DFT results

IGZO (InGaZnO<sub>4</sub>) [#10], vacancy–hydrogen complex (Va<sub>Ga</sub>–H<sub>i</sub>), Ga and Zn ordered in rows, charge -1, spin 1/2, about C1 symmetry, nucleus: Zn with 4 O at 1.91 to 2.00 Å, 2.3 Å from the atom with the most spin / r²SCAN on HSE06 geometries (remark: this charge is never the stable one; the isotropic part lacks core polarization) / isotropic ⁶⁷Zn hyperfine coupling a: -34.2 MHz / axial ⁶⁷Zn hyperfine coupling b (A∥ = a + 2b): 5.97 MHz
2H-MoS2 [P63/mmc], interstitial Au / r²SCAN+rVV10 / Bader charge of the Au atom (defect charge +1): 0.27 e
Cl⁻ production by DEA to gas-phase (SiCl<sub>3</sub>)<sub>2</sub>O with SiCl<sub>3</sub>OSiCl<sub>2</sub> as the neutral fragment, parent molecule: hexachlorodisiloxane / ωB97M-V//ωB97X-D3(BJ) (remark: not checked against measurements) / thermochemical threshold energy at 0 K: 1.30 eV
Mo(110) with half a monolayer of O adsorbed at three-fold hollows in a (2×1) pattern, O atom (in C5O5W; bonded to C, and to Mo of the surface) of reacted W(CO)6 (split into C5O5W (on Mo and O) and CO (on Mo)), coverage 0.89 per nm² / r²SCAN ΔSCF on r²SCAN+rVV10 geometries (remark: its lab check passed, but had no case like this; other products may be lower) / core-level O 1s binding energy (from the Fermi level, calibrated to one measured line): 532.33 eV
amorphous 5:1:6 indium-gallium-zinc oxide, O atom (neighbours Zn at 1.93 Å (which has 4 O), In at 2.03 Å (6 O), In at 2.25 Å (6 O)), defect-free, quenched sample 4, 1 eV broadening, energy scale calibrated to ZnO's measured peak / r²SCAN with a full core hole (remark: such values missed their lab check; a learned potential made the glass) / onset of the O K-edge absorption (where the cross-section reaches 0.25 Mb): 531.11 eV / centroid of the O K-edge absorption (over 528 to 548 eV): 538.25 eV / peak energy of the O K-edge absorption (1st of 2 peaks): 534.2 eV / peak energy of the O K-edge absorption (2nd of 2 peaks): 538.1 eV
single Cu atom on free-standing monolayer 1H-MoTe<sub>2</sub> with a single Mo vacancy / HSE06+rVV10 on r²SCAN+rVV10 geometries (remark: the same calculation in r2SCAN+rVV10 missed its lab check) / binding energy (at its deepest site, against the free atom, positive if bound): 4.32 eV / energy relative to an adatom on the pristine sheet (at its deepest site): -2.83 eV
the reaction Ir(cod)(Cp)* → Ir(cod)* + (Cp)* on Ir(111), cod: 1,5-cyclooctadiene / RPBE//rev-vdW-DF2 (remark: the saddle is mainly another motion than the bond's breaking) / energy of the transition state relative to the gas-phase reactant: 1.75 eV
pair of neutral Cu and Sr atoms in vacuum, lowest electronic state found, classical scattering by the repulsive part of the potential, by centre-of-mass energy / scalar-relativistic LDA (remark: not checked against measurements) / momentum-transfer cross section (at 100 eV): 3.82 Å² / momentum-transfer cross section (at 300 eV): 2.40 Å² / momentum-transfer cross section (at 1000 eV): 1.36 Å² / momentum-transfer cross section (at 3000 eV): 0.715 Å²
wurtzite zinc oxide [#186], vacancy–vacancy complex (Va<sub>O</sub>–Va<sub>O</sub>), net spin 0 μB at charge +2 and 1 μB at charge +1 / DD-r²SCAN (remark: one charge is never the lowest (negative U); from an extrapolated curve; such barriers missed their lab check, and real ones can be far lower) / classical capture barrier from the configuration-coordinate curves (electron capture at charge +2): 0.01 eV / Marcus capture barrier (electron capture at charge +2): 0.02 eV / classical capture barrier from the configuration-coordinate curves (hole capture at charge +1): 0.46 eV / Marcus capture barrier (hole capture at charge +1): 0.46 eV
electron-attachment-induced fragmentation of vapor-phase C<sub>2</sub>F<sub>5</sub> into CF<sub>3</sub>CF⁻ and neutral F, parent molecule: pentafluoroethyl radical / r²SCAN-D4//ωB97X-D3(BJ) (remark: not checked against measurements) / thermochemical threshold energy at 0 K: 3.05 eV
unimolecular decomposition of NbH<sub>2</sub>(g) to NbH(g) and H(g) / PBE0-D3(BJ)//ωB97X-D3(BJ) (remark: not checked against measurements) / bond dissociation energy at 0 K: 2.57 eV
cyclo[CH(O)CH2CH2CHCHCH2CH2CH] adsorbed on Rh(211) / RPBE//rev-vdW-DF2 (remark: the same calculation in rev-vdW-DF2 missed its lab check) / formation energy (against H2O(g), CH4(g) and H2(g)): 9.64 eV
overlayer of Al<sub>2</sub>O<sub>3</sub> on (001)-oriented GaAs terminated by gallium atoms, mean line of the regular As atoms inside the GaAs in a stack / PBEsol on HSE06 geometries (remark: one small model of the interface) / standard deviation over atoms of the initial-state As 3d shift: 0.04 eV
diamond-cubic germanium, vacancy–vacancy complex (Va<sub>Ge</sub>–Va<sub>Ge</sub>), at the measured lattice, charge -2, spin 1, about C2h symmetry, nucleus: Ge with 4 Ge at 2.45 to 2.51 Å, 4.0 Å from the atom with the most spin, mean of 4 alike / HSE06 (remark: the ground state is unsure; probably depends on the cell's size; the isotropic part lacks core polarization) / isotropic ⁷³Ge hyperfine coupling a: -5.96 MHz / axial ⁷³Ge hyperfine coupling b (A∥ = a + 2b): -0.68 MHz
free-standing (110) slab of polar orthorhombic (Pca21) HfO<sub>2</sub> with 8 cation layers, polar axis c, with 3 × (O added as a peroxide) on each face per 36 Å² cell / r²SCAN+rVV10 (remark: not checked against measurements) / effective coordination number in cation layer 1 (counted from the face with the higher vacuum level): 6.1 / effective coordination number in cation layer 2 (counted from the face with the higher vacuum level): 7.1 / effective coordination number in cation layer 3 (counted from the face with the higher vacuum level): 6.8 / effective coordination number in cation layer 4 (counted from the face with the higher vacuum level): 6.8 / effective coordination number in cation layer 5 (counted from the face with the higher vacuum level): 6.8 / effective coordination number in cation layer 6 (counted from the face with the higher vacuum level): 6.8
LiPd2Sn [Fm-3m] / r2SCAN (remark: the lattice has imaginary phonons at 295 K in one or more functionals) / lattice constant a: 6.294 Å [lab value: a = 6.26 Å (cubic, X-ray diffraction)]